{"formula": "L12 Al3Zr", "sg": "Pm-3m", "xc": "r²SCAN+SOC + Boltzmann transport", "remark": "the same calculation in r2SCAN missed its lab check", "phonon contribution to the electrical resistivity at 295 K [uOhm cm]": 9.87, "phonon contribution to the electrical resistivity at 373 K [uOhm cm]": 13.0, "phonon contribution to the electrical resistivity at 673 K [uOhm cm]": 24.7}
{"formula": "hcp Hf", "sg": "P63/mmc", "xc": "RPBE + Boltzmann transport with electron-phonon scattering", "ρph along the a axis at 295 K [uOhm cm]": 29.1, "c-axis phonon-limited resistivity at 295 K [uOhm cm]": 28.2, "phonon-limited electrical resistivity at 295 K from the direction-averaged conductivity [uOhm cm]": 28.8, "electron mean free path λ at 295 K, from the ρλ product and the phonon-limited resistivity [nm]": 4.93}
{"formula": "YNi2Ge2", "sg": "I4/mmm", "xc": "PBEsol + Boltzmann transport", "remark": "the same calculation in r2SCAN missed its lab check", "ρph along the a axis at 295 K [uOhm cm]": 29.3, "c-axis phonon-limited resistivity at 295 K [uOhm cm]": 15.0, "directionally averaged electron-phonon resistivity at 295 K [uOhm cm]": 22.2}
{"formula": "NiAs-type IrSn", "xc": "RPBE + Boltzmann transport with electron-phonon scattering", "remark": "the same calculation in r2SCAN missed its lab check", "ρph along the a axis at 295 K [uOhm cm]": 8.60, "c-axis phonon-limited resistivity at 295 K [uOhm cm]": 18.6, "phonon-limited electrical resistivity at 295 K from the direction-averaged conductivity [uOhm cm]": 10.5, "electron mean free path λ at 295 K, from the ρλ product and the phonon-limited resistivity [nm]": 10.6}